Computed values

crystal	space group	system	measured	functional	remark	ionization potential [eV]
2H-tin(IV) sulfide	P3̄m1	free-standing 2D crystal, 3-layer stack	SnS2 (P-3m1): ionisation energy = 6.44 eV (single crystal, 300 K, slight surface contamination, possible band bending, XPS)	r2SCAN	-	6.98
orthorhombic tin silicide (SnSi₅)	Imm2	(010) surface plane, 17.8 Å slab, dangling bonds saturated with H	-	LAK	-	4.50
monoclinic SnGeSb₄Te₈	P2/m	free-standing 2D crystal, 1 ML	-	rev-vdW-DF2	-	4.93
ordered Mg₀.₅Zn₀.₅O	-	thin film exposing the (010) face, thickness ≈ 11 Å, indexed as {10-10} in the underlying hexagonal cell	-	HSE06@PBE	-	6.68
cubic thallium arsenide (TlAs)	F4̄3m	(110) surface plane, 6.7 Å slab	-	r2SCAN	-	4.87
monoclinic magnesium metasilicate (MgSiO₃)	C2/m	(100) surface plane, 6.2 Å slab	-	LDA	-	8.21
orthorhombic rubidium trisulfide (Rb₂S₃)	Cmc2₁	(100) surface plane, 11.0 Å slab	-	PBE	-	4.46
monoclinic Pb₆S₅Se	C2/m	(010) surface plane, 12.6 Å slab	-	RPBE	-	4.33
SnSi3	Fmm2	(010) surface, 19.2 Å film, hydrogen-capped	-	PBE	-	4.29
trigonal In₃P₂As	P3m1	(112̄0) surface plane, 4.3 Å slab	-	PBE	-	5.31
AgCuS	Cmcm	(010) surface, 13.4 Å film	-	vdW-DF-cx	-	5.01
Al₅In₃Ga₄Te₂Se₁₀	-	free-standing 2D crystal	-	PBE+D4	doubtful	5.53
MgCO3	Pnma	(110) surface, 4.7 Å film	-	LDA	-	6.81
rhombohedral ordered PbSe₀.₅Te₀.₅	R3̄m	(112̄0) surface plane, 8.9 Å slab	-	r2SCAN	-	4.88
strontium sulphide (SrS)	-	thin film exposing the (001) face, thickness t ≈ 9 Å	-	HSE06	-	5.09
rhombohedral indium gallium aluminum oxide (In₂GaAlO₆)	R3̄	(112̄0) surface plane, 5.3 Å slab	-	PBEsol	-	6.38
CdZnSe2	R3m	(11-20) surface, 8.3 Å film	-	PBEsol	-	5.73
MoSSe	-	free-standing 2D crystal	-	PW91	doubtful	5.32
trigonal ZrSSe	P3m1	free-standing 2D crystal, 2-layer stack	-	LDA	doubtful	5.94
Hf4TiS10	C2/m	sheet, 1 layer	-	LDA	-	6.39
rhombohedral sodium bismuth sulfide (NaBiS₂)	R3̄m	(112̄0) surface plane, 4.1 Å slab	-	r2SCAN	-	5.07
anti-CdCl2-type cesium monoxide	-	(112̄0) surface plane, 10.3 Å slab	-	r2SCAN	-	2.16
aluminium phosphide (AlP)	-	free-standing 2D crystal	-	revTPSS	-	5.41
tetragonal lithium scandium indium oxide (Li₂ScInO₄)	I4̄m2	(100) surface plane, 10.6 Å slab	-	PBE	-	5.26
rhombohedral lithium dysprosium sulfide (LiDyS₂)	R3̄m	(112̄0) surface plane, 3.9 Å slab	-	PBE	-	5.00
Cd5S2SeTe2	R3m	(11-20) surface, 6.5 Å film	-	PBEsol	-	5.52
monoclinic ordered Sn₀.₇₅Ge₀.₂₅O	P2₁	free-standing 2D crystal, 2-layer stack	-	rev-vdW-DF2	doubtful	4.81
tetragonal ordered Ga₀.₈Al₀.₂As	I4̄	(100) surface plane, 18.2 Å slab	-	PBE	-	4.42
monoclinic tin platinum sulfide (SnPtS₄)	C2/m	free-standing 2D crystal, 1 ML	-	LDA	-	6.10
monoclinic indium aluminum gallium phosphide (InAlGa₂P₄)	Cm	(010) surface plane, 7.9 Å slab	-	HSE06@PBE	-	5.96
Cd3Zn3TeS2Se3	P31m	(10-10) surface, 6.3 Å film	-	LDA	-	5.92
monoclinic Sn₂BiSb₃Te₈	Cm	free-standing 2D crystal, 1 ML	-	rev-vdW-DF2	-	5.12